First-principles data

crystal, system, functional, shortest bond of Sc (at its best place at the wall) [Å], Bader charge of Sc (at its best place at the wall) [e], shortest bond of Sc (in its preferred domain) [Å], Bader charge of Sc (in its preferred domain) [e]
Sc in place of Ga at the 180° domain wall on (10-10) in wurtzite GaN, "the zigzag inversion boundary IDB*, charge 0, one defect per 99 Å² of wall", r²SCAN+rVV10, 2.04, 1.89, 2.05, 1.90